gas-phase abstraction pathway from Al(C2H5)3 + H to Al(C2H4)(C2H5)2 + H2 | PW6B95-D3(BJ)//ωB97X-D3(BJ) | enthalpy change of the reaction at 298 K -82.9 kJ/mol
bixbyite In2O3, N–Mg defect pair (N_O–Mg_In), lowest-energy configuration for each charge state | HSE (remark: the pair may not be bound; the supercell may bias an open shell's anisotropy; its two charges lie on unlike sites or axes; not checked against measurements) | (+1/-1) charge transition level above the VBM at -1.5% hydrostatic volume change 2.351 eV | (+1/-1) charge transition level above the VBM at +1.5% hydrostatic volume change 2.358 eV | charge transition level ε(+1/-1) relative to the VBM at -2% biaxial strain in the (001) plane, most favorable defect orientation 2.357 eV | charge transition level ε(+1/-1) relative to the VBM at +2% biaxial strain in the (001) plane, most favorable defect orientation 2.355 eV | Fermi level above E_V at which the stable charge state changes between +1 and -1, for the lowest-energy defect orientation at -1% strain under uniaxial stress along [110] 2.374 eV | Fermi level above E_V at which the stable charge state changes between +1 and -1, for the lowest-energy defect orientation at +1% strain under uniaxial stress along [110] 2.356 eV